DFT results

compound  case  method  remark  result
gas-phase reaction Hf(nPr)(NMe2)3 → HfH(NMe2)3 + propene  -  PBE0-D3(BJ)  -  size of the imaginary frequency along the reaction coordinate at the transition state 295 cm-1; transition-state C-H bond length (bond being broken) 1.801 angstrom; transition-state Hf-C bond length (bond being broken) 2.534 angstrom; Hf-H distance of the forming bond at the TS 1.904 angstrom
gas-phase reaction WF6 + H2 → WHF5 + HF  -  PBE0-D3(BJ)  -  size of the imaginary frequency along the reaction coordinate at the transition state 824 cm-1; breaking H-H bond length in the transition state 1.004 angstrom; transition-state W-F bond length (bond being broken) 2.140 angstrom; F-H distance of the forming bond at the TS 1.150 angstrom; W-H distance of the forming bond at the TS 1.871 angstrom
gas-phase reaction TaF4(NMe2) → TaHF4 + MeN=CH2  -  PBE0-D3(BJ)  -  size of the imaginary frequency along the reaction coordinate at the transition state 315 cm-1; transition-state C-H bond length (bond being broken) 1.908 angstrom; transition-state Ta-N bond length (bond being broken) 2.249 angstrom; Ta-H distance of the forming bond at the TS 1.844 angstrom
gas-phase reaction PbH2 → Pb + H2  -  PBE0-D3(BJ)  -  size of the imaginary frequency along the reaction coordinate at the transition state 1787 cm-1; transition-state Pb-H bond length (bond being broken) 1.933 angstrom; length of the incipient H-H bond at the saddle point 1.181 angstrom
gas-phase reaction SrCp2 + NH3 → SrCp(NH2) + CpH  -  ωB97M-V  -  size of the imaginary frequency along the reaction coordinate at the transition state 554 cm-1; transition-state N-H bond length (bond being broken) 1.656 angstrom; transition-state Sr-C bond length (bond being broken) 3.017 angstrom; C-H distance of the forming bond at the TS 1.234 angstrom; Sr-N distance of the forming bond at the TS 2.442 angstrom
gas-phase reaction Ti(OiPr)4 → TiH(OiPr)3 + Me2CO  -  PBE0-D3(BJ)  -  size of the imaginary frequency along the reaction coordinate at the transition state 115 cm-1; transition-state C-H bond length (bond being broken) 2.111 angstrom; transition-state Ti-O bond length (bond being broken) 2.284 angstrom; Ti-H distance of the forming bond at the TS 1.752 angstrom
gas-phase reaction PH2(SMe) → PH + MeSH  -  PBE0-D3(BJ)  -  size of the imaginary frequency along the reaction coordinate at the transition state 944 cm-1; transition-state P-H bond length (bond being broken) 1.893 angstrom; transition-state P-S bond length (bond being broken) 2.215 angstrom; S-H distance of the forming bond at the TS 1.427 angstrom
gas-phase reaction ZrCp(NMe2)3 + H2O → Zr(NMe2)3(OH) + CpH  -  PBE0-D3(BJ)  -  size of the imaginary frequency along the reaction coordinate at the transition state 824 cm-1; transition-state O-H bond length (bond being broken) 1.375 angstrom; transition-state Zr-C bond length (bond being broken) 3.677 angstrom; C-H distance of the forming bond at the TS 1.281 angstrom; Zr-O distance of the forming bond at the TS 2.135 angstrom
gas-phase reaction AlMeCl2 + H2O → AlMeCl(OH) + HCl  -  ωB97M-V  -  size of the imaginary frequency along the reaction coordinate at the transition state 269 cm-1; transition-state O-H bond length (bond being broken) 1.578 angstrom; transition-state Al-Cl bond length (bond being broken) 2.543 angstrom; Cl-H distance of the forming bond at the TS 1.370 angstrom; Al-O distance of the forming bond at the TS 1.764 angstrom
gas-phase reaction Sr(Me-amd)2 + H2O → Sr(OH)(Me-amd) + HMe-amd  Me-amd: N,N'-dimethylacetamidinato  PBE0-D3(BJ)  -  size of the imaginary frequency along the reaction coordinate at the transition state 539 cm-1; transition-state O-H bond length (bond being broken) 1.167 angstrom; transition-state Sr-N bond length (bond being broken) 2.904 angstrom; N-H distance of the forming bond at the TS 1.324 angstrom; Sr-O distance of the forming bond at the TS 2.388 angstrom
the gas-phase reaction Al(Me-amd)I2 → Al(CH3)I2 + CH3NCNCH3  Me-amd: N,N'-dimethylacetamidinate  PBE0-D3(BJ)  a bond opens before this saddle, over an unknown barrier  size of the transition state's single imaginary frequency 420 cm-1; breaking C–C bond length in the transition state 2.086 angstrom; breaking Al-N bond distance at the TS 1.84 angstrom; length of the forming Al-C bond in the transition state 2.074 angstrom
gas-phase reaction SiHCl3 + H2O → SiHCl2(OH) + HCl  -  PBE0-D3(BJ)  -  size of the imaginary frequency along the reaction coordinate at the transition state 304 cm-1; transition-state O-H bond length (bond being broken) 1.077 angstrom; transition-state Si-Cl bond length (bond being broken) 2.552 angstrom; Cl-H distance of the forming bond at the TS 1.714 angstrom; Si-O distance of the forming bond at the TS 1.770 angstrom
gas-phase reaction Zr(tBu)(NMe2)3 → ZrH(NMe2)3 + Me2C=CH2  -  PBE0-D3(BJ)  -  size of the imaginary frequency along the reaction coordinate at the transition state 274 cm-1; transition-state C-H bond length (bond being broken) 1.805 angstrom; transition-state Zr-C bond length (bond being broken) 2.560 angstrom; Zr-H distance of the forming bond at the TS 1.888 angstrom
the gas-phase reaction CuEt → CuH + C2H4  -  PBE0-D3(BJ)  -  size of the imaginary frequency along the reaction coordinate at the transition state 1146 cm-1; transition-state C-H bond length (bond being broken) 1.581 angstrom; transition-state Cu-C bond length (bond being broken) 1.951 angstrom; Cu-H distance of the forming bond at the TS 1.603 angstrom
gas-phase reaction Ti(NiPr2)4 → Ti(NHiPr)(NiPr2)3 + propene  -  PBE0-D3(BJ)  -  size of the imaginary frequency along the reaction coordinate at the transition state 877 cm-1; transition-state C-H bond length (bond being broken) 1.685 angstrom; transition-state N-C bond length (bond being broken) 1.566 angstrom; N-H distance of the forming bond at the TS 1.139 angstrom
gas-phase reaction RuCpEt(CO)2 + NH3 → RuCp(NH2)(CO)2 + C2H6  -  PBE0-D3(BJ)  -  size of the imaginary frequency along the reaction coordinate at the transition state 1109 cm-1; transition-state N-H bond length (bond being broken) 1.441 angstrom; transition-state Ru-C bond length (bond being broken) 2.396 angstrom; C-H distance of the forming bond at the TS 1.291 angstrom; Ru-N distance of the forming bond at the TS 2.105 angstrom
gas-phase reaction GaCp + H2O → Ga(OH) + CpH  -  PBE0-D3(BJ)  -  size of the imaginary frequency along the reaction coordinate at the transition state 1046 cm-1; transition-state O-H bond length (bond being broken) 1.305 angstrom; transition-state Ga-C bond length (bond being broken) 3.407 angstrom; C-H distance of the forming bond at the TS 1.339 angstrom; Ga-O distance of the forming bond at the TS 1.962 angstrom
gas-phase reaction In(OEt)3 → In(OH)(OEt)2 + C2H4  -  PBE0-D3(BJ)  -  size of the imaginary frequency along the reaction coordinate at the transition state 1325 cm-1; transition-state C-H bond length (bond being broken) 1.601 angstrom; transition-state O-C bond length (bond being broken) 1.635 angstrom; O-H distance of the forming bond at the TS 1.115 angstrom
gas-phase reaction RuF6 + NH3 → RuF5(NH2) + HF  -  PBE0-D3(BJ)  -  size of the imaginary frequency along the reaction coordinate at the transition state 185 cm-1; transition-state N-H bond length (bond being broken) 1.688 angstrom; transition-state Ru-F bond length (bond being broken) 2.734 angstrom; F-H distance of the forming bond at the TS 0.943 angstrom; Ru-N distance of the forming bond at the TS 2.630 angstrom
gas-phase reaction GaCl2(NEt2) → GaCl2(NHEt) + C2H4  -  PBE0-D3(BJ)  -  size of the imaginary frequency along the reaction coordinate at the transition state 1017 cm-1; transition-state C-H bond length (bond being broken) 1.716 angstrom; transition-state N-C bond length (bond being broken) 1.537 angstrom; N-H distance of the forming bond at the TS 1.141 angstrom
gas-phase reaction P(OiPr)3 → PH(OiPr)2 + Me2CO  -  PBE0-D3(BJ)  -  size of the imaginary frequency along the reaction coordinate at the transition state 404 cm-1; transition-state C-H bond length (bond being broken) 1.286 angstrom; transition-state P-O bond length (bond being broken) 2.077 angstrom; P-H distance of the forming bond at the TS 1.694 angstrom
gas-phase reaction Hf(NEt2)4 → Hf(NHEt)(NEt2)3 + C2H4  -  PBE0-D3(BJ)  -  size of the imaginary frequency along the reaction coordinate at the transition state 1010 cm-1; transition-state C-H bond length (bond being broken) 1.701 angstrom; transition-state N-C bond length (bond being broken) 1.530 angstrom; N-H distance of the forming bond at the TS 1.158 angstrom
gas-phase reaction GeH3(iPr) → GeH4 + propene  -  ωB97M-V  -  size of the imaginary frequency along the reaction coordinate at the transition state 1239 cm-1; transition-state C-H bond length (bond being broken) 1.362 angstrom; transition-state Ge-C bond length (bond being broken) 2.284 angstrom; Ge-H distance of the forming bond at the TS 1.721 angstrom
gas-phase reaction TiEt4 + H2S → TiEt3(SH) + C2H6  -  PBE0-D3(BJ)  -  size of the imaginary frequency along the reaction coordinate at the transition state 635 cm-1; transition-state S-H bond length (bond being broken) 1.529 angstrom; transition-state Ti-C bond length (bond being broken) 2.216 angstrom; C-H distance of the forming bond at the TS 1.563 angstrom; Ti-S distance of the forming bond at the TS 2.795 angstrom
gas-phase reaction AsH2(NEt2) → AsH + HNEt2  -  PBE0-D3(BJ)  -  size of the imaginary frequency along the reaction coordinate at the transition state 1489 cm-1; transition-state As-H bond length (bond being broken) 1.634 angstrom; transition-state As-N bond length (bond being broken) 2.029 angstrom; N-H distance of the forming bond at the TS 1.405 angstrom
gas-phase reaction TaEt5 + HF → TaEt4F + C2H6  -  PBE0-D3(BJ)  -  size of the imaginary frequency along the reaction coordinate at the transition state 288 cm-1; transition-state F-H bond length (bond being broken) 1.045 angstrom; transition-state Ta-C bond length (bond being broken) 2.361 angstrom; C-H distance of the forming bond at the TS 1.536 angstrom; Ta-F distance of the forming bond at the TS 2.332 angstrom
gas-phase reaction Zr(MeCp)Et3 → Zr(MeCp)HEt2 + C2H4  -  ωB97M-V  -  size of the imaginary frequency along the reaction coordinate at the transition state 222 cm-1; transition-state C-H bond length (bond being broken) 1.895 angstrom; transition-state Zr-C bond length (bond being broken) 2.577 angstrom; Zr-H distance of the forming bond at the TS 1.896 angstrom
the gas-phase reaction SnH3(SMe) → SnH2 + MeSH  -  PBE0-D3(BJ)  -  size of the imaginary frequency along the reaction coordinate at the transition state 1037 cm-1; transition-state Sn-H bond length (bond being broken) 1.779 angstrom; transition-state Sn-S bond length (bond being broken) 2.618 angstrom; S-H distance of the forming bond at the TS 1.850 angstrom
gas-phase reaction Hf(tBu)(NMe2)3 → HfH(NMe2)3 + Me2C=CH2  -  PBE0-D3(BJ)  -  size of the imaginary frequency along the reaction coordinate at the transition state 287 cm-1; transition-state C-H bond length (bond being broken) 1.783 angstrom; transition-state Hf-C bond length (bond being broken) 2.530 angstrom; Hf-H distance of the forming bond at the TS 1.888 angstrom
the gas-phase reaction WO2F2 + H2 → WO2HF + HF  -  PBE0-D3(BJ)  -  size of the imaginary frequency along the reaction coordinate at the transition state 879 cm-1; breaking H-H bond length in the transition state 1.035 angstrom; transition-state W-F bond length (bond being broken) 2.132 angstrom; F-H distance of the forming bond at the TS 1.157 angstrom; W-H distance of the forming bond at the TS 1.867 angstrom
gas-phase reaction Ta(CH3O)5 → Ta(CH3O)3(HCHO) + CH3OH  -  PBE0-D3(BJ)  -  size of the transition state's single imaginary frequency 1252 cm-1; breaking C-H bond distance at the TS 1.48 angstrom; breaking Ta-O bond distance at the TS 2.21 angstrom; length of the forming O-H bond in the transition state 1.225 angstrom
gas-phase reaction Sn(OEt)4 → SnH(OEt)3 + MeCHO  -  PBE0-D3(BJ)  -  size of the imaginary frequency along the reaction coordinate at the transition state 716 cm-1; transition-state C-H bond length (bond being broken) 1.573 angstrom; transition-state Sn-O bond length (bond being broken) 2.235 angstrom; Sn-H distance of the forming bond at the TS 1.866 angstrom